First-principles data

We ran HSE on interstitial F in amorphous InGaZnO4 (cooled at 270 K/ps) (at a site where it rests at charge -1 as a fluoride ion, with F bonded to In at 2.17 Å, In at 2.17 Å, Zn at 2.27 Å, Fermi level at the conduction band minimum, against ½F2) (remark: a learned potential made the glass; not checked against measurements; one site in one model) and found that its charged-state formation energy (q = -1) is -3.15 eV.

When the reaction O-H* + HfCpCl3 → O-HfCl3* + CpH (HfCpCl3 = trichloro(cyclopentadienyl)hafnium) at a full inhibitor layer of (dimethylamino)trimethylsilane (bound by SiMe3(NMe2) + H* → SiC3H9* + C2H7N; 2.8 per nm²) on amorphous SiO2 surface with an OH density of 4.1 nm⁻² (surface cell area 1.45 nm², p = 10 Pa) is calculated with transition-state theory on r2SCAN+rVV10 (remark: not checked against measurements; a higher saddle may lie on the way; one patch of a glass that a learned potential made; the slab has a lower form; with estimated vibrations), the log10 of the net rate per site in s⁻¹ at 150 °C, ignoring competing reactions is -29.6, the log10 of the net rate per site in s⁻¹ at 250 °C, ignoring competing reactions is -24.4 and the log10 of the net rate per site in s⁻¹ at 350 °C, ignoring competing reactions is -20.9.